Calculated properties

* Mn2TaSi (Fm-3m): DFT (r2SCAN) avg. Bader vol. (Mn) 11.5 Å³, avg. Bader vol. (Ta) 13.0 Å³, avg. Bader vol. (Si) 13.6 Å³
* KTaF6 (Fm-3m): DFT (r2SCAN) avg. Bader vol. (K) 20.4 Å³, avg. Bader vol. (Ta) 8.6 Å³, avg. Bader vol. (F) 17.2 Å³
* Sr3Pd (Cmcm): r2SCAN+rVV10 avg. Bader vol. (Sr) 34.3 Å³, avg. Bader vol. (Pd) 52.0 Å³
* C14H8Li2O4 (P21/c): r2SCAN+rVV10 avg. Bader vol. (Li) 3.2 Å³, avg. Bader vol. (H) 5.8 Å³, avg. Bader vol. (C) 9.9 Å³, avg. Bader vol. (O) 17.6 Å³
* Tl4Y3BiS8 (R-3m): r2SCAN+rVV10 avg. Bader vol. (Tl) 29.5 Å³, avg. Bader vol. (Y) 14.6 Å³, avg. Bader vol. (Bi) 21.5 Å³, avg. Bader vol. (S) 29.2 Å³
* Nb5Zn (Cmmm): DFT (r2SCAN) avg. Bader vol. (Nb) 17.5 Å³, avg. Bader vol. (Zn) 16.5 Å³
* Ti4Cr9 (R-3m): DFT (r2SCAN) avg. Bader vol. (Ti) 10.6 Å³, avg. Bader vol. (Cr) 14.4 Å³
* ZnScGaO4 (R3m): DFT (r2SCAN) avg. Bader vol. (Zn) 10.3 Å³, avg. Bader vol. (Sc) 8.5 Å³, avg. Bader vol. (Ga) 7.8 Å³, avg. Bader vol. (O) 13.1 Å³
* Cs2PbI3Cl (Immm): r2SCAN+rVV10 avg. Bader vol. (Cs) 43.2 Å³, avg. Bader vol. (Pb) 24.4 Å³, avg. Bader vol. (I) 57.9 Å³, avg. Bader vol. (Cl) 36.4 Å³
* Sc2Pd3Al (P-3m1): DFT (r2SCAN) avg. Bader vol. (Sc) 10.3 Å³, avg. Bader vol. (Pd) 22.9 Å³, avg. Bader vol. (Al) 10.4 Å³
* Rb2CaCe2S6 (C2/m): r2SCAN+rVV10 avg. Bader vol. (Rb) 28.9 Å³, avg. Bader vol. (Ca) 13.7 Å³, avg. Bader vol. (Ce) 18.5 Å³, avg. Bader vol. (S) 34.8 Å³
* CaNbWO6 (Pc): r2SCAN+U avg. Bader vol. (Ca) 11.3 Å³, avg. Bader vol. (Nb) 9.4 Å³, avg. Bader vol. (W) 9.9 Å³, avg. Bader vol. (O) 13.8 Å³